First-principles data

1. NiRh2Ge [Fm-3m, #225]: PBEsol electronic DOS in a window of about ±0.4 eV centered on the Fermi energy 1.143 states/eV per atom, spin polarization P close to the Fermi level -37.09 %, max. atomic spin moment ms 0.539 μB